At the r²SCAN level, O interstitial in amorphous In-Ga-O (In:Ga = 3:1) (charge -2, as an oxide ion, with O bonded to In at 2.09 Å, In at 2.13 Å, In at 2.23 Å, In at 2.32 Å) (remark: a learned potential made the glass) shows a wavenumber of the highest harmonic normal mode of the defect in a frozen host of 550 1/cm and a Bader charge of that O of -1.30 e.
At the r²SCAN level, the F dopant at the O site of amorphous Ga-Zn-O with cation ratio Ga:Zn = 1:1 (charge -1, as a fluoride ion, with two electrons trapped near it, with F bonded to Ga at 1.86 Å, Ga at 1.93 Å) (remark: a learned potential made the glass) shows a wavenumber of the highest harmonic normal mode of the defect in a frozen host of 502 1/cm and a Bader charge of that F of -0.79 e.
At the r²SCAN level, a substitutional chlorine impurity (Cl_O) in amorphous In-Ga-Zn-O of composition In:Ga:Zn = 1:1:2 (charge -1, as a chloride ion, with two electrons trapped near it, with Cl bonded to Zn at 2.49 Å, Zn at 2.52 Å, Zn at 2.63 Å, In at 2.83 Å) (remark: a learned potential made the glass; in a larger cell the conduction band may take its electrons; the ion has left its site, so it's more like an interstitial near a neutral vacancy) shows a wavenumber of the highest harmonic normal mode of the defect in a frozen host of 256 1/cm and a Bader charge of that Cl of -0.69 e.
At the r²SCAN level, fluorine incorporated in place of oxygen in the amorphous In2O3 network (charge state +1, fluoride ion, F–In bond lengths 2.19, 2.26 and 2.37 Å) (remark: a learned potential made the glass) shows a wavenumber of the highest harmonic normal mode of the defect in a frozen host of 322 1/cm and a Bader charge of that F of -0.79 e.
According to r²SCAN, interstitial F in amorphous In-Ga-Zn oxide (In:Ga:Zn = 2:1:2) (charge -1, as a fluoride ion, with F bonded to In at 2.14 Å, In at 2.19 Å) (remark: a learned potential made the glass) has a wavenumber of the highest harmonic normal mode of the defect in a frozen host of 370 1/cm and a Bader charge of that F of -0.80 e.
According to r²SCAN, N on O's site in amorphous In-Zn oxide (In:Zn = 1:3) (charge -1, as a nitride ion, with N bonded to Zn at 1.89 Å, Zn at 1.92 Å, Zn at 1.93 Å, Zn at 1.95 Å) (remark: a learned potential made the glass; in a larger cell the conduction band may take its electrons) has a wavenumber of the highest harmonic normal mode of the defect in a frozen host of 666 1/cm and a Bader charge of that N of -1.51 e.
At the r²SCAN level, F interstitial in amorphous In-Ga-O (In:Ga = 2:1) (defect charge -1, fluoride anion with one Ga–F bond of 2.07 Å and two In–F bonds of 2.24 and 2.29 Å) (remark: a learned potential made the glass) shows a wavenumber of the highest harmonic normal mode of the defect in a frozen host of 367 1/cm and a Bader charge of that F of -0.81 e.
At the r²SCAN level, interstitial Cl in amorphous In-Ga-Zn-O with an In:Ga:Zn atomic ratio of 1:1:4 (charge -1, as a chloride ion, with Cl bonded to Zn at 2.38 Å, Zn at 2.83 Å) (remark: a learned potential made the glass) shows a wavenumber of the highest harmonic normal mode of the defect in a frozen host of 221 1/cm and a Bader charge of that Cl of -0.70 e.
According to r²SCAN, interstitial O in amorphous In-Ga-Zn-O with an In:Ga:Zn atomic ratio of 1:3:6 (charge -2, as an oxide ion, with O bonded to Zn at 1.95 Å, Ga at 2.03 Å, Zn at 2.18 Å, In at 2.21 Å, Zn at 2.40 Å) (remark: a learned potential made the glass) has a wavenumber of the highest harmonic normal mode of the defect in a frozen host of 493 1/cm and a Bader charge of that O of -1.31 e.
According to r²SCAN, the N dopant at the O site of amorphous In-Ga-O with cation ratio In:Ga = 1:5 (charge -1, as a nitride ion, with N bonded to Ga at 1.90 Å, Ga at 1.91 Å, Ga at 2.01 Å, Ga at 2.04 Å) (remark: a learned potential made the glass) has a wavenumber of the highest harmonic normal mode of the defect in a frozen host of 740 1/cm and a Bader charge of that N of -1.70 e.
At the r²SCAN level, a substitutional fluorine impurity (F_O) in amorphous In-Ga-Zn-O of composition In:Ga:Zn = 5:1:6 (charge +1, as a fluoride ion, with F bonded to Zn at 2.22 Å, Zn at 2.25 Å, In at 2.33 Å, In at 2.35 Å) (remark: a learned potential made the glass) shows a wavenumber of the highest harmonic normal mode of the defect in a frozen host of 342 1/cm and a Bader charge of that F of -0.81 e.
At the r²SCAN level, chlorine incorporated in place of oxygen in the amorphous InGaZnO4 network (charge -1, as a chloride ion, with two electrons trapped near it, with Cl bonded to Zn at 2.27 Å, Zn at 2.52 Å, Zn at 2.61 Å) (remark: a learned potential made the glass) shows a wavenumber of the highest harmonic normal mode of the defect in a frozen host of 302 1/cm and a Bader charge of that Cl of -0.68 e.
At the r²SCAN level, a substitutional chlorine impurity (Cl_O) in amorphous In-Ga-Zn-O of composition In:Ga:Zn = 2:3:1 (charge -1, as a chloride ion, with two electrons trapped near it, with Cl bonded to Ga at 2.52 Å, In at 2.65 Å, In at 2.83 Å) (remark: a learned potential made the glass; in a larger cell the conduction band may take its electrons) shows a wavenumber of the highest harmonic normal mode of the defect in a frozen host of 232 1/cm and a Bader charge of that Cl of -0.69 e.
At the r²SCAN level, Cl on O's site in amorphous Ga-Zn oxide (Ga:Zn = 1:2) (charge +1, as a chloride ion, with Cl bonded to Ga at 2.34 Å, Zn at 2.43 Å, Zn at 2.60 Å, Zn at 2.80 Å) (remark: a learned potential made the glass) shows a wavenumber of the highest harmonic normal mode of the defect in a frozen host of 289 1/cm and a Bader charge of that Cl of -0.63 e.
At the r²SCAN level, a substitutional fluorine impurity (F_O) in amorphous In-Ga-Zn-O of composition In:Ga:Zn = 1:2:1 (q = +1, Ga–F–Ga bridging fluoride, bond lengths 1.88 and 1.91 Å) (remark: a learned potential made the glass) shows a wavenumber of the highest harmonic normal mode of the defect in a frozen host of 501 1/cm and a Bader charge of that F of -0.78 e.
According to r²SCAN, F on O's site in amorphous In-Ga-Zn oxide (In:Ga:Zn = 3:1:1) (charge +1, as a fluoride ion, with F bonded to Ga at 1.95 Å, In at 2.32 Å, In at 2.42 Å, In at 2.61 Å) (remark: a learned potential made the glass) has a wavenumber of the highest harmonic normal mode of the defect in a frozen host of 378 1/cm and a Bader charge of that F of -0.81 e.